DFT results

PdSn, (110)-cut slab, ~10 Å thick, outermost Sn replaced by Pb by HISS -> work function 4.3 eV